Simulation summary

## beta-Si3N4, carbon-hydrogen pair (C_N–H_i), charge 0, Cs symmetry, local vibrational mode: the highest of 2, mainly a stretch of C-H
RPBE at r2SCAN's lattice results
ν_harm: 2905 1/cm

## beta-Ga2O3, carbon-vacancy pair (C_O–V_O), charge -2, at a 4-fold site of O and a 3-fold site of O, C1 symmetry, local vibrational mode: the only one, mainly a stretch of Ga-C
HSE06 at r2SCAN's lattice results
remark: its lab check passed, but had no case like this
ν_harm: 932 1/cm

## H-terminated Si(001)-(2×1), band of the Ge-H stretch of GeH2 bonded to two Si (the lower in wavenumber of 2 such; one mode per cell) at the reacting site before the step H* + H* → H2(g) (with both atoms from the first of two neighbouring top atoms that aren't dimerised (SiH-H and GeH-H); each site atom also has an outer H), in-plane cell area of 2.4 nm²
DFT-PBEsol results
ν̃_harm: 2003 1/cm

## bilayer-stepped, H-terminated 4H-SiC(000-1), band of the bend of SiH bonded to three C (4 modes per cell) at the reacting site before the step H* + H* → H2(g) (at two neighbouring atoms of a step's edge (Si-H and Si-H); with very narrow terraces), in-plane cell area of 2.6 nm²
DFT-PBEsol results
remark: less sure, as it couples to atoms that were held
harmonic freq. (intensity-weighted avg.): 760 1/cm

## otherwise H-covered Ge(001)-2×1, with its top layer of Si, band of the Si-Cl stretch of Cl bonded to Si (one mode per cell) at the reacting site before the step Cl* + H* → HCl(g) (with both atoms from the first of two neighbouring top atoms that aren't dimerised (SiH-Cl and SiH-H); each site atom also has an outer H), in-plane cell area of 2.6 nm²
r2SCAN+rVV10 results
ν̃_harm: 528 1/cm
harmonic wavenumber after deuteration (H → D): 518 1/cm

## amorphous SiO2 with 4.1 OH/nm², band of the antisymmetric deformation of CH3 bonded to N (mixed with the umbrella of CH3 bonded to N; 8 modes per cell) at the reacting site after the step O-H* + SiMe2(NMe2)2 → O-SiMe(NMe2)2* + CH4, in-plane cell area of 1.5 nm²
rev-vdW-DF2 results
remark: such values missed their lab check in r2SCAN+rVV10; one small patch, and a learned potential made the glass; the product may have lower forms
harmonic freq. (intensity-weighted avg.): 1446 1/cm

## hydroxylated (0001) face of wurtzite-phase ZnO with bridging OH at an areal density of 5.6 nm⁻², band of the antisymmetric Si-C stretch of CH3 bonded to Si (mixed with the rock of CH3 bonded to Si; one mode per cell) at the reacting site after the step O-H* + SiMe3(NMe2) → O-SiMe3* + HNMe2, in-plane cell area of 1.1 nm²
DFT-PBEsol results
remark: such values missed their lab check in r2SCAN+rVV10; the slab has an unscreened polarization field; the product may have lower forms
ν̃_harm: 647 1/cm

## m-HfO2, carbon-hydrogen pair (C_O–H_i), charge -1, at a 4-fold site of O, C1 symmetry, local vibrational mode: the 2nd highest of 2, a bend or wag of H across its bond to C
PBEsol at r2SCAN's lattice results
ν_harm: 1050 1/cm

## monoclinic ZrO2 (space group P21/c), C on O's site next to interstitial H, charge +1, at a 3-fold site of O, C1 symmetry, local vibrational mode: the highest of 3, mainly a stretch of C-H
PBEsol at r2SCAN's lattice results
ν_harm: 2961 1/cm

## 2H-MoS2 (space group #194), oxygen-vacancy pair (O_S–V_S), 2H polytype, at the measured lattice, charge 0, C3v symmetry, local vibrational mode: the highest of 2
DFT-HSE06 results
ν_harm: 594 1/cm

## cubic Y2O3 (space group #206), silicon-vacancy pair (Si_Y–V_Y), charge -2, C1 symmetry, local vibrational mode: the 3rd highest of 4, mainly a stretch of O-Si
PBEsol at r2SCAN's lattice results
remark: its lab check passed, but had no case like this
ν_harm: 729 1/cm

## tetragonal ZrSiO4 (space group #141), fluorine-hydrogen pair (F_O–H_i), charge -1, C1 symmetry, local vibrational mode: the 2nd highest of 4, a bend or wag of H across its bond to Si
RPBE at r2SCAN's lattice results
ν_harm: 1292 1/cm

## hydroxylated α-Al2O3(0001) (15.3 bridging OH/nm²), band of the bend of OH bonded to two Al (the 2nd highest in wavenumber of 3 such; 2 modes per cell) at the reacting site before the step O-H* + HfI4 → O-HfI3* + HI, in-plane cell area of 1.4 nm²
r2SCAN+rVV10 results
remark: such values missed their lab check in r2SCAN+rVV10; less sure, as it couples to atoms that were held
harmonic freq. (intensity-weighted avg.): 806 1/cm
harmonic wavenumber after deuteration (H → D): 635 1/cm

## clean Si0.5Ge0.5(001)-2×1, band of the Si-H stretch of SiH bonded to two Ge and Si (one mode per cell) at the reacting site after the step SiH4(g) → SiH3* + H* (at the two atoms of one dimer (bare Si and bare Si)), in-plane cell area of 2.5 nm²
rev-vdW-DF2 results
remark: the product may have lower forms
ν̃_harm: 2069 1/cm

## bixbyite In2O3 (space group Ia-3), interstitial O, charge +2, C1 symmetry, local vibrational mode: the 2nd highest of 2, an asymmetric O-O-O stretch
DFT-r2SCAN results
remark: its lab check passed, but had no case like this
ν_harm: 773 1/cm
ω_harm (¹⁶O→¹⁸O at defect O): 749 1/cm

## hydroxylated hexagonal La2O3(0001), with 10.0 OH per nm², band of the bend of OH bonded to three La (mixed with the bend of OH bonded to two La; the 5th highest in wavenumber of 6 such; 6 modes per cell), 1.2 nm² cell
r2SCAN+rVV10 results
remark: such values missed their lab check in r2SCAN+rVV10; one of several forms of this termination
harmonic freq. (intensity-weighted avg.): 515 1/cm
harmonic wavenumber after deuteration (H → D): 406 1/cm

## gaseous NbF2Cl⁻, quartet, anion of: chlorodifluoroniobium
ωB97X-D3(BJ) results
remark: a ground state's spin is unsure
harmonic frequency ω_1 (of 6 modes, lowest first): 81 1/cm
harmonic frequency ω_2 (of 6 modes, lowest first): 93 1/cm
harmonic frequency ω_3 (of 6 modes, lowest first): 135 1/cm
harmonic frequency ω_4 (of 6 modes, lowest first): 322 1/cm
harmonic frequency ω_5 (of 6 modes, lowest first): 549 1/cm
harmonic frequency ω_6 (of 6 modes, lowest first): 554 1/cm

## gaseous VF3⁺, doublet, cation of: vanadium trifluoride
ωB97X-D3(BJ) results
harmonic frequency ω_1 (of 6 modes, lowest first): 133 1/cm
harmonic frequency ω_2 (of 6 modes, lowest first): 196 1/cm
harmonic frequency ω_3 (of 6 modes, lowest first): 204 1/cm
harmonic frequency ω_4 (of 6 modes, lowest first): 830 1/cm
harmonic frequency ω_5 (of 6 modes, lowest first): 906 1/cm
harmonic frequency ω_6 (of 6 modes, lowest first): 908 1/cm

## gaseous HfOCl2⁻, doublet, anion of: dichlorooxohafnium
ωB97X-D3(BJ) results
harmonic frequency ω_1 (of 6 modes, lowest first): 60 1/cm
harmonic frequency ω_2 (of 6 modes, lowest first): 98 1/cm
harmonic frequency ω_3 (of 6 modes, lowest first): 182 1/cm
harmonic frequency ω_4 (of 6 modes, lowest first): 304 1/cm
harmonic frequency ω_5 (of 6 modes, lowest first): 321 1/cm
harmonic frequency ω_6 (of 6 modes, lowest first): 895 1/cm

## wurtzite AlN (space group #186), boron-hydrogen pair (B_Al–H_i), charge +1, Cs symmetry, local vibrational mode: the 2nd highest of 3
PBEsol at r2SCAN's lattice results
ν_harm: 982 1/cm

## gaseous CH2, name: methylene
ωB97X-D3(BJ) results
harmonic frequency ω_1 (of 3 modes, lowest first): 1073 1/cm
harmonic frequency ω_2 (of 3 modes, lowest first): 3145 1/cm
harmonic frequency ω_3 (of 3 modes, lowest first): 3378 1/cm

## gaseous FeS2, name: iron disulfide
ωB97X-D3(BJ) results
remark: a ground state's spin is unsure
harmonic frequency ω_1 (of 4 modes, lowest first): 64 1/cm
harmonic frequency ω_2 (of 4 modes, lowest first): 66 1/cm
harmonic frequency ω_3 (of 4 modes, lowest first): 320 1/cm
harmonic frequency ω_4 (of 4 modes, lowest first): 470 1/cm

## tetragonal HfSiO4 (space group #141), nitrogen dopant on an oxygen site, charge -1, Cs symmetry, local vibrational mode: the 2nd highest of 2, in a phonon gap
HSE06 at r2SCAN's lattice results
remark: its lab check passed, but had no case like this; may lie within the host's longitudinal optical band
ν_harm: 707 1/cm

## gaseous PdOCl, name: chlorooxopalladium
ωB97X-D3(BJ) results
harmonic frequency ω_1 (of 4 modes, lowest first): 113 1/cm
harmonic frequency ω_2 (of 4 modes, lowest first): 114 1/cm
harmonic frequency ω_3 (of 4 modes, lowest first): 386 1/cm
harmonic frequency ω_4 (of 4 modes, lowest first): 741 1/cm

## gaseous POBr2, name: dibromooxophosphorus
ωB97X-D3(BJ) results
harmonic frequency ω_1 (of 6 modes, lowest first): 122 1/cm
harmonic frequency ω_2 (of 6 modes, lowest first): 235 1/cm
harmonic frequency ω_3 (of 6 modes, lowest first): 277 1/cm
harmonic frequency ω_4 (of 6 modes, lowest first): 394 1/cm
harmonic frequency ω_5 (of 6 modes, lowest first): 471 1/cm
harmonic frequency ω_6 (of 6 modes, lowest first): 1271 1/cm

## uncovered (0001) face of ruthenium, band of the scissor of CH2 bonded to C and S (one mode per cell) at the reacting site after the step EtSH → SEt* + H* (EtSH dissociates at a bond to H), in-plane cell area of 1.0 nm²
rev-vdW-DF2 results
remark: such values missed their lab check in r2SCAN+rVV10; the product may have lower forms
ν̃_harm: 1398 1/cm

## gaseous Ga(O)H⁻, doublet, anion of: hydridooxogallium
ωB97X-D3(BJ) results
harmonic frequency ω_1 (of 3 modes, lowest first): 513 1/cm
harmonic frequency ω_2 (of 3 modes, lowest first): 810 1/cm
harmonic frequency ω_3 (of 3 modes, lowest first): 1499 1/cm

## gaseous TaClBr2⁺, doublet, cation of: dibromochlorotantalum
ωB97X-D3(BJ) results
harmonic frequency ω_1 (of 6 modes, lowest first): 26 1/cm
harmonic frequency ω_2 (of 6 modes, lowest first): 70 1/cm
harmonic frequency ω_3 (of 6 modes, lowest first): 91 1/cm
harmonic frequency ω_4 (of 6 modes, lowest first): 305 1/cm
harmonic frequency ω_5 (of 6 modes, lowest first): 351 1/cm
harmonic frequency ω_6 (of 6 modes, lowest first): 475 1/cm

## gaseous AsS2⁺, singlet, rearranged, cation of: arsenic disulfide
ωB97X-D3(BJ) results
harmonic frequency ω_1 (of 3 modes, lowest first): 388 1/cm
harmonic frequency ω_2 (of 3 modes, lowest first): 407 1/cm
harmonic frequency ω_3 (of 3 modes, lowest first): 611 1/cm